Crystal, Space group, System, Functional, Remark, Result
single F adatom on bare rutile TiO2(110), -, -, HSE06//r2SCAN+rVV10, the same calculation in r2SCAN+rVV10 missed its lab check on barriers; it may desorb before it hops; the program warned about an electronic state; may depend on the cell and k-mesh; depends on the slab's thickness, lowest hopping diffusion barrier 1.482 eV; hopping barrier in the direction with the second-lowest diffusion barrier 2.629 eV
sapphire (aluminum(III) oxide), -, "Ru interstitial, charge -1, spin 1/2, about C1 symmetry, nucleus: O with 3 Al at 1.83 to 1.93 Å and 1 Ru at 2.25 Å, 2.25 Å from the atom with the most spin", r2SCAN on HSE06 geometries, this charge is never the stable one; in a test radical the isotropic part was over 25% off the all-electron value, Fermi contact hyperfine coupling a_iso of ¹⁷O -63.8 MHz; ¹⁷O dipolar hyperfine coupling T (A∥ = a_iso + 2T) -14.3 MHz
the reaction Ir(C2H4)2(Cp)* + O* → Ir(C2H4)2* + cyclo[CH(O)CHCHCHCH]* on Ir(100), -, -, r2SCAN+rVV10//rev-vdW-DF2, "the same calculation in rev-vdW-DF2 missed its lab check; the path may rise further; a lower minimum lies just before the saddle; only an estimate, as no saddle converged", E_a relative to separately adsorbed reactants 0.27 eV
the gas-phase oxidative addition RhCp(CO) + SiHCl3 → RhH(SiCl3)Cp(CO), -, -, r2SCAN-D4//ωB97X-D3(BJ), the same calculation in ωB97M-V missed its lab check on transition metals' reaction enthalpies, reaction enthalpy ΔH_r (298 K) -249.2 kJ mol⁻¹
chlorinated (-111) facet of m-HfO2 carrying 9.2 Cl per square nanometre, -, "top Hf atom (originally bonded to 4 O and 3 Cl) carrying 3 CF3COO (the surface has 3 Cl fewer), 1.31 nm² supercell", r2SCAN+rVV10, includes the strain of a crowded layer, "Bader partial charge on the hafnium atom 2.69 e; total net charge on the ligands (Bader) -2.27 e; displacement of the Hf atom away from the surface 2.53 Å; shortest Hf–surface bond length 2.10 Å; remaining surface coordination of the Hf atom, ligands excluded 3"
Co interstitial in a-ZrO2, -, "q = +2 e, averaged over the simulation cells", DD-PBE0 on r2SCAN geometries, not checked against measurements; a learned potential made the glass; a lower path may be missing, "E_m (10 Å, from lowest-energy site) 2.90 eV"
zircon-type ZrSiO4, -, "complex formed by Y at the Zr position and a H interstitial, charge -1, spin 1/2, about C1 symmetry, nucleus: Si with 4 O at 1.59 to 1.68 Å, 3.9 Å from the atom with the most spin", DFT-HSE06, this charge is never the stable one, atomic spin population (Voronoi partitioning) 0.002 electrons; integrated s spin density inside the atomic PAW sphere 0.001 electrons; spin-up minus spin-down p occupation in the atom's PAW sphere 0.001 electrons
MgO, Fm-3m, "interstitial H, net spin 0 μB at charge +1 and 1 μB at charge 0", DFT-r2SCAN, one charge is never the lowest (negative U); one vibration describes it poorly; such values missed their lab check, "S (q = +1, from the q = 0 geometry) 20; effective phonon energy at charge +1, +1/0 configuration coordinate 205 meV; effective phonon energy at charge 0, +1/0 configuration coordinate 66 meV; photoluminescence linewidth at 0 K for recombination of a valence-band hole with the defect in charge state 0 0.62 eV"
amorphous In-Zn oxide (In:Zn = 1:1), -, "O atom (bonded to 2 In and 2 Zn at 1.98 to 2.27 Å), defect-free, quenched sample 6", HSE06 on r2SCAN geometries, such values missed their lab check; a learned potential made the glass, electric quadrupole coupling constant C_Q of the O-17 nucleus -2.05 MHz
amorphous Ga-Zn-O with Ga:Zn = 5:1, -, "Ga atom (bonded to 5 O; 3.84 Å from the defect) at an O vacancy holding one H (charge +1; as H on metal; the missing O was bonded to 3 Ga; nearest metals Ga at 1.7 Å, Ga at 1.8 Å, Ga at 2.6 Å, Ga at 3.3 Å and Ga at 3.4 Å)", DFT-r2SCAN, "not checked against measurements; a learned potential made the glass; includes a lasting rearrangement of the glass; without the cell's charged background, about 0.2 eV higher per unit of positive charge; with the core hole its sign may differ", "initial-state ΔBE(Ga 1s) vs. the Ga mean in the defect-free film 0.22 eV; ΔE_B(Ga 1s, initial state) with respect to the same site in the defect-free cell 0.12 eV"
α-quartz SiO2, P3221, "S on O's site next to Sn on Si's site, net spin 0 μB at charge +2 and 1 μB at charge +1, in a metastable form at charge +2", DFT-HSE06, "it has rearranged away from the named sites; one charge is never the lowest (negative U); other motions may carry the capture; the carrier moves to other atoms on the way, and a lower barrier may exist; one vibration describes it poorly; from an extrapolated curve; such barriers missed their lab check, and real ones can be far lower", "non-radiative electron-capture barrier by Marcus theory, starting from charge state +2 1.84 eV"
amorphous oxide with a metal composition of In:Ga:Zn = 2:1:2, -, "O atom (bonded to 2 In and 2 Zn; 3.14 Å from the defect) at an O vacancy holding one H (charge -1; as H on metal; the missing O was bonded to 3 In and 1 Ga; nearest metals Ga at 1.8 Å, In at 2.2 Å, In at 2.4 Å, In at 2.5 Å and Ga at 3.4 Å)", HSE06 on r2SCAN geometries, "such values missed their lab check; a learned potential made the glass; it may ionize in a larger cell; metals trap two of the electrons, and in HSE06 such forms are almost never as stable as charge +1; the sign means little, as η is near 1", electric quadrupole coupling constant C_Q of the O-17 nucleus -2.02 MHz
reaction MoO2(acac)2* → MoO2(CH3C(O)CC(CH3)O)(acac)* + H* on Mo(110) precovered with 9.1 NH per nm², -, "1.75 nm² cell, acac: acetylacetonate", RPBE//rev-vdW-DF2, "the layer has a lower arrangement that the search missed; the layer rearranges into a higher form than its reference, and a lower one may exist", "transition-state destabilisation relative to the clean surface, both energies referenced to the gas (positive = less stable) 2.16 eV"
vacancy on the Ga site near the interface of SiO2 on both polar surfaces of GaN, -, "GaN side of interface 1, the Ga-face (0001) of GaN facing SiO2, 5.9 Å in, 4 N neighbours", DFT-HSE06, one site in one model; the defect moves or rebonds away from this site; this method missed its lab check; includes rebonding, configuration coordinate displacement ΔQ for the +2/0 transition 11.7 amu^½ Å
SiMe3(NHSiMe3) adsorbed on a free monolayer of WSe2, -, "coverage 0.66 per nm², intact", r2SCAN+rVV10, -, shortest adsorbate-surface H(ads)···Se(surf) contact (non-bonded) 2.96 Å
"bare tetragonal SrTiO3(001), SrO-ended", -, "ordered monolayer of the carboxylic acid C19H38O2 (R-COOH → RCOO* + H*, R = octadecyl, H* on a surface anion), 3.3 molecules/nm², 1 per cell", optB88-vdW on rev-vdW-DF2 geometries, not checked against measurements, "average reaction energy per adsorbate (uncoated surface and gas as reference, negative = favourable) -4.48 eV"